FeB-structured HfSi(210)/Ag(111) interface by r2SCAN+rVV10 -> work of separation 2.13 J/m2, work of adhesion (capped at twice the metal surface energy) 2.13 J/m2, Young–Dupré contact angle 44 deg, interfacial distance 2.04 Å
cubic Ti3AlC(110)/trigonal CaMg2Sb2(0001) by r2SCAN+rVV10 (remark: this method failed a lab check: work of separation) -> work of separation 2.23 J/m2
cubic CrN(100)/cubic CaTe(100) by r2SCAN+rVV10 -> work of separation 0.70 J/m2, shortest interatomic distance across the interface 2.52 Å, interfacial dipole 0.30 eV
orthorhombic RuSb2(110)/rhombohedral RbHoSe2(10-14) by r2SCAN+rVV10 -> work of separation 0.48 J/m2, shortest interatomic distance across the interface 2.75 Å, interfacial dipole 1.11 eV
cubic LiAlGe(110)/tetragonal RuIn3(101) by r2SCAN+rVV10 -> work of separation 1.67 J/m2, shortest interatomic distance across the interface 2.43 Å, interfacial dipole -0.16 eV
ZrO2(101) (tetragonal zirconia type)/Zn(0001) interface by r2SCAN+rVV10 (remark: this method failed a lab check: a work of adhesion's change between two substrates) -> work of separation 0.60 J/m2, work of adhesion (capped at twice the metal surface energy) 0.60 J/m2, Young–Dupré contact angle 88 deg
hexagonal MoS2(0001)/monoclinic Sr2B2O5(001) by r2SCAN+rVV10 -> work of separation 0.38 J/m2, shortest interatomic distance across the interface 2.99 Å, interfacial dipole 0.30 eV
I4/mmm SrO2(001) on R-3m NaInSe2(10-14) by r2SCAN+rVV10 -> work of separation 0.39 J/m2, shortest interatomic distance across the interface 2.32 Å, interfacial dipole -0.16 eV